delta-SnAu (space group P63/mmc, hexagonal), Li(Au), substitution level 1/16; HSEsol (remark: doubtful); density of states within about 0.4 eV of the Fermi energy: 0.274 states/eV per atom
PdYMg (space group P-62m, hexagonal), Mn(Mg), substitution level 1/9; GGA-PBEsol; density of states within about 0.4 eV of the Fermi energy: 0.774 states/eV per atom; spin polarization ratio near the Fermi energy: -5.83 %; net magnetic moment of the simulation cell (spin only): 4.095 μ_B; highest spin moment of any atom: 3.863 μ_B
Ir3TaSi2 (space group P4/mmm, tetragonal); OFR2; density of states within about 0.4 eV of the Fermi energy: 0.470 states/eV per atom
Ba3LaFe2O9 (space group P-3m1), neutral O vacancy (5-fold site), 30-atom cell; GGA-PBEsol; density of states within about 0.4 eV of the Fermi energy: 0.362 states/eV per atom; spin polarization ratio near the Fermi energy: -66.52 %; net magnetic moment of the simulation cell (spin only): 10.13 μ_B; highest spin moment of any atom: 2.595 μ_B
La12AlLu2YO4 (space group Pmm2, orthorhombic); HSE12s; density of states within about 0.4 eV of the Fermi energy: 0.758 states/eV per atom
InPd3La2Si4 (space group P-4m2, tetragonal), Ag(Pd) (5-fold site), substitution level 1/12; r²SCAN; density of states within about 0.4 eV of the Fermi energy: 0.316 states/eV per atom
WSeTe, 2D sheet; PBEsol+SOC; density of states within about 0.4 eV of the Fermi energy: 0.273 states/eV per atom
W2C (space group Pbcn), Si substituting for C, 1 in 8; MS2; density of states within about 0.4 eV of the Fermi energy: 0.494 states/eV per atom